Computed values

1. (101̄0) CaSiZn surface (space group P6̄m2, hexagonal): r²SCAN specific surface energy 1.13 J m⁻²
2. Sc2Ag (space group Pnma), (100) surface: r²SCAN specific surface energy 1.42 J m⁻²
3. (112̄1) Au₈Mg surface (space group P6̄2m, hexagonal): r²SCAN specific surface energy 0.87 J m⁻²
4. (110) DyIrSi₃ surface (space group I4mm, tetragonal): r²SCAN specific surface energy 1.49 J m⁻²
5. KAc4AsTe4 (space group R-3m), (0001) surface, another cut: r²SCAN specific surface energy 0.49 J m⁻²
6. (102) zirconium diphosphide surface (space group Pnma, orthorhombic): r²SCAN specific surface energy 1.33 J m⁻²
7. (011̄5) CoIrNa₂S₄ surface (space group R3̄m, rhombohedral), spin polarization neglected: r2SCAN+rVV10 (remark: may be polar) specific surface energy 0.89 J m⁻²
8. TbNiSi2 (space group Cmcm), (100) surface, no spin: r²SCAN specific surface energy 1.68 J m⁻²
9. LuAu4 (space group I4/m), (211) surface: r2SCAN+rVV10 specific surface energy 1.65 J m⁻²
10. (0001) KS₂Y surface (space group R3̄m, rhombohedral): r²SCAN specific surface energy 0.58 J m⁻²
11. (110) cubic rubidium calcium fluoride surface: r²SCAN specific surface energy 0.58 J m⁻²
12. PaB2 (space group P6/mmm), (11-20) surface: PBE specific surface energy 2.68 J m⁻²